Within r2SCAN meta-GGA, NbAl₂ (Pmmn, #59) is found to have a λe-ph of 0.542 and an electron mean free path at 300 K of 6.076 nm.
Cd2Zn3S2Te3 (R3m) (at 1 GPa) was studied in DFT (PBEsol), where its volume per atom equals 26.1 Å^3/atom.
Sr₂MgAlIn₂ (Cm, #8) was studied in DFT-LDA, where its DOS within ~0.2 eV of EF equals 0.440 states/eV per atom.
Within DFT-LDA, HfMoGe₂ (Imm2, #44) is found to have a ΔEf of -0.19 eV/atom.
Ti₃InN (Pm3̄m, #221) (+2% (001) biaxial strain, out-of-plane dimension fixed) was studied in HSE06 hybrid DFT, where its calculated energy gap equals 0.00 eV.
zirconium orthogermanate (Cmmm, #65) was studied in mTASK, where its electron effective mass equals 0.42 m_e.
Pb₄Cd₂Se₅Te (P3̄m1, #164) ((0001) in-plane biaxial strain of +1.5%) was studied in HSE06 hybrid DFT, where its calculated smallest valence-to-conduction band gap at the same k-point equals 0.864 eV, its E_strained − E_unstrained equals 3.153 meV/atom and its avg. in-plane stress (+ = tension) equals 1.191 GPa.
IrRhPt₁₀ (C2/m, #12) ((001) in-plane biaxial strain of +3%) was studied in HSE06 hybrid DFT, where its DOS within ~0.4 eV of EF equals 1.120 states/eV per atom and its avg. in-plane stress (+ = tension) equals 4.777 GPa.
InAl₃P₂As₂ (R3m, #160) ((0001) in-plane biaxial strain of +1%) was studied in PBEsol+D3(BJ), where its volume per atom equals 22.6 Å^3/atom.
Within r2SCAN meta-GGA, MgCu₂SiS₂TeSe (P1, #1) is found to have a ΔEf of -0.65 eV/atom.
W₂VC₂Si (Cm, #8) was studied in DFT (PBEsol) (remark: without LO-TO splitting), where its highest-frequency Γ mode without LO–TO splitting equals 622 cm⁻¹.
BaAu₃Ga (I4mm, #107) was studied in SevenNet-l3i5 (machine-learned potential), where its volume per atom equals 24.5 Å^3/atom.
Within r2SCAN meta-GGA, SnHf₂SiO₈ (Immm, #71) (using the SnGe₂SiO₈ cell parameters) is found to have a calculated smallest valence-to-conduction band gap at the same k-point of 3.212 eV.
Within r2SCAN meta-GGA, Ti₂VGe₆ (C222, #21) is found to have a resistivity ρ at 300 K of 22.6 μΩ·cm.
Within optPBE-vdW, Ba₂CuZn (R3m, #160) is found to have a volume per atom of 37.6 Å^3/atom.
Within DFT (PBEsol), Ta₃VC₄ (Pm3̄m, #221) is found to have a DOS within ~0.4 eV of EF of 0.435 states/eV per atom, a Hill shear modulus of 219.3 GPa, a Young's modulus (Voigt–Reuss–Hill average) of 540.4 GPa, a highest Gamma-point phonon wavenumber of the calculated cell of 665.0 cm⁻¹, a TaC–VC mixing energy (Fm3̄m endmembers as reference) of 33.20 meV/atom and a νH of 0.232.